DFT results

When the reactant complex of the gas-phase oxidative addition MoCp(CO)(NO) + HBr → MoHCpBr(CO)(NO) (singlet) is calculated with ωB97X-D3(BJ), the Br-H distance (bond that the reaction breaks) is 1.43 Å, the Br-H Mayer bond order (bond that the reaction breaks) is 0.93, the Mo-Br distance (bond that the reaction forms) is 2.61 Å, the Mo-Br Mayer bond order (bond that the reaction forms) is 0.47, the Mo-H distance (bond that the reaction forms) is 3.34 Å and the Mo-H Mayer bond order (bond that the reaction forms) is 0.00.
We ran ωB97X-D3(BJ) on the reactant complex (RC) of the oxidative addition Co(CO)2(NO)(g) + HBr(g) → CoHBr(CO)2(NO)(g) (S = 0) (remark: spin-contaminated) and found that its Br-H distance (bond that the reaction breaks) is 1.42 Å, its Br-H Mayer bond order (bond that the reaction breaks) is 0.96, its Co-Br distance (bond that the reaction forms) is 2.57 Å, its Co-Br Mayer bond order (bond that the reaction forms) is 0.34, its Co-H distance (bond that the reaction forms) is 3.22 Å and its Co-H Mayer bond order (bond that the reaction forms) is 0.00.
When the gas-phase oxidative addition WCp2 + HBr → WHCp2Br is calculated with ωB97X-D3(BJ), the Br-H distance (broken bond, in the product) is 2.84 Å, the Br-H Mayer bond order (broken bond, in the product) is 0.00, the W-Br distance (new bond in the product) is 2.60 Å, the W-Br Mayer bond order (new bond in the product) is 0.78, the W-H distance (new bond in the product) is 1.69 Å and the W-H Mayer bond order (new bond in the product) is 0.88.